Calculated properties

palladium silicide (P$\bar{6}$2m), C$_\text{i}$ diffusion, highest-energy TS for 3D migration, C coordination: 2 Si + 3 Pd | r2SCAN meta-GGA | minimum C-Si distance 1.93 Å | minimum C-Pd distance 2.04 Å | distance from C to the nearest ideal Pd lattice site 1.79 Å | carbon hopping distance 1.04 Å